Simulation summary

optB88-vdW//rev-vdW-DF2 gives amidine N–H bond cleavage, HMe-amd* → Me-amd* + H*, on the mixed Al/Ru termination of RuAl(110) (HMe-amd: N,N'-dimethylacetamidine, Me-amd: N,N'-dimethylacetamidinate) (remark: not checked against measurements) a reaction energy (each species adsorbed separately) of -0.34 eV. HSE06 ΔSCF on r2SCAN+rVV10 geometries gives a surface Zn atom (bonded to 2 F and 2 O, and to Br of the adsorbate; 2.6 Å below the adsorbate-free surface's top heavy atom) beside reacted HBr (split into Br (on Zn) and H (on O)) on fluorinated wurtzite ZnO(10-10) with 11.9 F per nm² (coverage 0.75 per nm²) (remark: its lab check passed, but had no case like this; the surface is metastable, as it has a lower form; its calibration, in a metal, may not carry over; other products may be lower) a core-level Zn 2p3/2 binding energy (from the vacuum level of the adsorbate-free surface, calibrated to one measured line) of 1028.77 eV. HSE06-D3(BJ)//r2SCAN+rVV10 predicts that the reaction Ga-N-H* + SiH2Cl2 → Ga-N-SiH2Cl* + HCl (next cycle's ligand exchange; following N-H* + GaMe3 → N-GaMe2* + CH4 and then N-GaMe2* + NH3 → N-GaMe(NH2)* + CH4 and then N-GaMe(NH2)* + NH3 → N-Ga(NH2)2* + CH4; the grafted Ga is bonded to one N and one NH2 of the surface) on β-Si3N4(0001) (NH2: 6.0/nm², NH: 6.0/nm²) (1.50 nm² cell) has a theoretical gap of the thin slab with its surface states (before the step) of 4.24 eV, a highest occupied level of the slab (before the step, relative to vacuum) of -5.10 eV, a lowest unoccupied level of the slab (before the step, relative to vacuum) of -0.86 eV, a theoretical gap of the thin slab with its surface states (after the step, with any gaseous product gone) of 4.52 eV, a highest occupied level of the slab (after the step, with any gaseous product gone, relative to vacuum) of -5.58 eV and a lowest unoccupied level of the slab (after the step, with any gaseous product gone, relative to vacuum) of -1.06 eV. HSE06 gives a Hf atom (bonded to 7 O at 2.00 to 2.44 Å; 3.0 Å from the defect's centre; 3.1 Å into the amorphous HfO2 from the interface) at an O vacancy (charge +2; 1.1 Å into the amorphous HfO2 from the interface) in a stack of a-HfO2 on a-InGa3Zn2O8 (remark: one small model of the interface; includes a wider rearrangement of the stack) an intrinsic-atomic-orbital (IAO) charge of Hf (ground state) of 1.54 e. r2SCAN+rVV10 gives the reaction Hf-O + H2 → Hf-H + H-O of one molecule with one Hf-O bond in amorphous HfAl2O5 (at one 2.09 Å bond picked for a low transition state, with the attacked Hf bonded to 6 O, and the leaving O to 2 Al and 1 Hf at angles of 99° and 111° to the bond, with the molecule beside it, before it reacts) (remark: a learned potential made the glass) a Bader charge of the attacked Hf of 2.68 e, a Bader charge of the leaving O of -1.53 e, a Bader charge of the molecule's attacking H of -0.03 e and a Bader charge of the transferred H of 0.01 e. ωB97X-D3(BJ) gives gaseous WCl5(OSiMe3)⁺ (doublet, cation of: pentachloro(trimethylsiloxo)tungsten) (remark: the ion is at best metastable) a highest Hirshfeld spin population on one Cl atom of 0.55 and a Hirshfeld spin population on the trimethylsiloxo ligand of 0.00. LAK on r2SCAN geometries predicts that a Zn atom (bonded to 3 O; to 4 O without the defect; 2.11 Å from the defect) at an O vacancy (charge 0; the missing O was bonded to 2 In and 2 Zn; nearest metals In at 1.3 Å, Zn at 2.1 Å, In at 2.4 Å, Zn at 3.1 Å and Zn at 3.1 Å) in amorphous In-Ga-Zn oxide (In:Ga:Zn = 2:1:3) (remark: such values missed their lab check; a learned potential made the glass) has a quadrupole coupling C_Q of ⁶⁷Zn of 14.2 MHz. harmonic transition-state theory on optB88-vdW//rev-vdW-DF2 predicts that the reaction RhCl(CO)2* → RhCl(CO)* + CO* on Rh(100) (remark: the same calculation in rev-vdW-DF2 missed its lab check on barriers; it probably has a faster way to split) has a log10 of the forward rate constant in s⁻¹ (200 °C) of 12.3, a log10 of the forward rate constant in s⁻¹ (300 °C) of 12.4, a log10 of the forward rate constant in s⁻¹ (400 °C) of 12.5, a log10 of the backward rate constant in s⁻¹ (300 °C, per site at unit coverages) of 9.2 and a log10 of the reaction probability per collision from the gas (300 °C) of 0.0. r2SCAN gives Ti on the Sc site at the Σ11 (113)[1-10] symmetric tilt GB in L1_2 Al3Sc (0.9 solute atoms per nm²) a shortest Ti-Al distance of 2.72 Å, a shortest Ti-Sc distance of 2.94 Å, a Bader charge of the Ti solute of 0.78 e and an expansion normal to the boundary, relative to the clean one of -0.03 Å. ωB97M-V/C-PCM//B3LYP-D4 predicts that the aqueous reaction SiF3(CH2SiH3) + H2O2 → SiF3(OCH2SiH3) + H2O (undissociated molecules at 1 mol/L in pure water, no explicit solvent) (remark: checked against only a few measurements) has a Gibbs energy of reaction at 25 °C of -293.1 kJ/mol. ωB97M-V/SMD//B3LYP-D4 with no outer waters gives the aqueous [Ce(C4H4O6)(OH)(H2O)5] complex (distorted pentagonal bipyramidal, doublet, ligand bound by 1 carboxyl O, protonated at alcohol O ×2; ligand, in any protonation state: L-tartrate) an intrinsic atomic orbital charge on Ce of 1.41 e, an intrinsic atomic orbital charge on the L-tartrate ligand of -1.48 e, an intrinsic atomic orbital charge on the hydroxide ligand of -0.47 e, a mean intrinsic atomic orbital charge per water ligand of 0.11 e, an intrinsic atomic orbital charge on the most positive H of 0.427 e and a spin population on Ce of 1.01. r2SCAN + one-dimensional multiphonon theory with HSE06 coupling gives N on O's site in rhombohedral LaAlO3 [R-3c] (net spin 1 μB at charge 0 and 0 μB at charge -1) (remark: from an extrapolated curve; other routes probably dominate; such values missed their lab check badly, and real capture can be far faster) a direct multiphonon capture cross-section at 300 K (hole capture at charge -1) of 1.9e-15 cm². r2SCAN predicts that interstitial C in RuTi [Pm-3m] (most stable site, C next to 2 Ru and 4 Ti) has a Bader charge of C of -1.48 e and a Bader volume of C of 9.3 Å³. r2SCAN + T-matrix and Boltzmann transport predicts that the point defect Pd_i in diamond cubic Si (neutral, 1e20 defects/cm³) (remark: this method missed its lab check; rough, as an atom is too loosely held to be harmonic) has a mean phonon-defect scattering rate from the force-constant change alone (1 THz) of 0.53 ns⁻¹, a mean phonon-defect scattering rate from the force-constant change alone (1.5 THz) of 3.8 ns⁻¹, a mean phonon-defect scattering rate from the force-constant change alone (2 THz) of 25 ns⁻¹, a mean phonon-defect scattering rate from the force-constant change alone (3 THz) of 280 ns⁻¹, a mean phonon-defect scattering rate from the force-constant change alone (4 THz) of 120 ns⁻¹ and a mean phonon-defect scattering rate from the force-constant change alone (6 THz) of 40 ns⁻¹. r2SCAN predicts that cleavage through a sheet of Mn on Co sites in the (111) plane of CoSi2 [Fm-3m] (fluorite-type structure, 2.05 Mn per nm² or 1 per 4 primitive cells of the plane, neutral cell, cut between atomic planes 1.53 Å apart, with Si outermost on both sides) has a traction (at a rigid opening of 0.25 Å) of 26.9 GPa, a traction (at a rigid opening of 0.45 Å) of 30.1 GPa, a traction (at a rigid opening of 0.65 Å) of 27.2 GPa, a traction (at a rigid opening of 0.9 Å) of 21.1 GPa, a traction (at a rigid opening of 1.4 Å) of 8.59 GPa and a traction (at a rigid opening of 2.2 Å) of 1.92 GPa. PBEsol on r2SCAN geometries predicts that Ir diffusion by exchange with a vacancy in ZrSi2 [Cmcm] (on Si's site, paired with a vacancy of Si, axes c < a < b, rich limits set by the pure elements or spontaneous vacancies, ignoring other compounds) (remark: the same calculation in r2SCAN missed its lab check; diffusion in real samples may be far faster) has an activation energy of diffusion with equilibrium vacancies (Zr-rich) of 1.88 eV and an activation energy of diffusion with equilibrium vacancies (Si-rich) of 3.02 eV. HSE06 predicts that the point defect Sr_Hf in t-HfO2 (remark: this charge state isn't settled) has a distance from the Sr atom to its nearest neighbour, O (charge 0) of 2.33 Å, a displacement of the Sr atom from the lattice site (charge 0) of 0.10 Å, a distance from the Sr atom to its nearest neighbour, O (charge -2) of 2.37 Å and a displacement of the Sr atom from the lattice site (charge -2) of 0.03 Å. ωB97M-V/SMD//B3LYP-D4 predicts that acid hydrolysis of the Si–N bond in the silicon nitride cluster model SiF3-N(SiH3)2 by H3O⁺ in aqueous solution (2 further explicit waters, etchant at 1 mol/L, associative path) (remark: this method missed its lab check; the change with temperature is unreliable; ωB97M-V's Si-N barriers are far below those from measured etch rates) has a Gibbs energy barrier at 80 °C (largest rise from the reactants or any minimum reached first) of 85.3 kJ/mol, a log10 of the Eyring rate per bond in s⁻¹ (80 °C, 1 mol/L of etchant) of 0.3, a Gibbs energy barrier at 160 °C (largest rise from the reactants or any minimum reached first) of 101.4 kJ/mol and a log10 of the Eyring rate per bond in s⁻¹ (160 °C, 1 mol/L of etchant) of 0.7. r2SCAN predicts that an ordered substitutional alloy with B occupying 1/8 of the In sites in InP [F-43m] (neutral In7BP8 cell of symmetry F-43m, in tension along [111], other stresses relaxed) has a transverse strain (perpendicular to the load and to [1-10], at 1% tensile strain) of -0.2 %, a transverse strain (perpendicular to the load and to [1-10], at 2.5% tensile strain) of -0.5 %, a transverse strain (perpendicular to the load and to [1-10], at 3.8% tensile strain) of -0.8 %, a transverse strain (perpendicular to the load and to [1-10], at 4.4% tensile strain) of -0.9 % and a transverse strain (perpendicular to the load and to [1-10], at 5% tensile strain) of -1.0 %. PBEsol ΔSCF on r2SCAN+rVV10 geometries predicts that a C atom (in C2H5O; bonded to 2 H, O and C) of reacted EtOH (split into C2H5O (on Zr) and H (on O)) on ZrO2(001) (monoclinic, clean surface) (coverage 0.93 per nm²) (remark: not checked against measurements; the surface is metastable, as it has a lower form; other products may be lower) has a core-level C 1s binding-energy shift (relative to C bonded to 2 H, O and C in gaseous EtOH) of -0.72 eV. HSE06 on r2SCAN+rVV10 geometries predicts that an α-In2Se3-type monolayer of Al2Se2Te (Se-Al-Se-Al-Te from the bottom) (the polar form is the one with its fourfold metal below, in the reversed form with its fourfold metal above, on the polar form's lattice) (remark: not checked against measurements) has a theoretical band gap of 2.7 eV. r2SCAN gives a Ga atom (bonded to 4 O; 3.67 Å from the defect) at an O vacancy (charge 0; the missing O was bonded to 3 Ga; nearest metals Ga at 1.5 Å, Ga at 1.6 Å, Ga at 2.1 Å, Ga at 3.6 Å and Ga at 3.7 Å) in amorphous Ga-Zn mixed oxide with a molar Ga-to-Zn ratio of 5:1 (remark: not checked against measurements; a learned potential made the glass; with the core hole its sign may differ) an initial-state Ga 1s binding-energy shift (relative to its element's mean in the defect-free film) of -0.02 eV and an initial-state Ga 1s binding-energy shift (relative to the same atom without the defect) of -0.03 eV. TASK on r2SCAN+rVV10 geometries gives a ferroelectric Pca2_1 HfO2(001) film sandwiched between Mo(110) electrodes under short-circuit conditions (8 cation planes thick, bcc Mo strained to fit the film, abrupt single-domain model, polarization counted from cubic fluorite, with 1 O added for each outermost cation at its top interface, polarized toward the top interface) (remark: the same calculation in HSE06 missed its lab check) an electron barrier (interface that the polarization points away from) of 2.32 eV, an electron barrier (interface that the polarization points toward) of 2.39 eV, a hole barrier (interface that the polarization points away from) of 3.50 eV and a hole barrier (interface that the polarization points toward) of 3.44 eV. PBEsol ΔSCF on HSE06 geometries predicts that a C atom (bonded to 1 H at 1.11 Å and 3 Si at 1.86 to 1.90 Å; bonded to the added H; 1.1 Å into the 4H-SiC from the interface at the C face (000-1) of 4H-SiC) at interstitial H (charge 0; spin moment 1 μB; 2.1 Å into the 4H-SiC from the interface at the C face (000-1) of 4H-SiC) in a stack of nitrided SiO2 on the (0001) and (000-1) faces of 4H-SiC (remark: atoms' shifts narrowly missed their lab check; one small model of the interface) has an initial-state part of the C 1s shift (relative to the mean line inside the 4H-SiC without the defect) of -0.02 eV and a final-state (screening) part of the C 1s shift (relative to the mean line inside the 4H-SiC without the defect) of 0.17 eV.